Q: What does rev-vdW-DF2 give for the band of the C-H stretch of CH2 bonded to C and N (the 3rd highest in wavenumber of 3 such; 2 modes per cell) at the reacting site after the step O-H* + SiMe3(NC4H8) → O-SiMe2(NC4H8)* + CH4 on α-cristobalite SiO2(101) slab bearing 4.9 single silanols (≡Si-OH) per square nanometer of surface (simulation cell of 1.6 nm²) (remark: such values missed their lab check in r2SCAN+rVV10; the product may have lower forms)?
A: The intensity-weighted harmonic frequency ΣI_iω_i/ΣI_i is 2877 1/cm.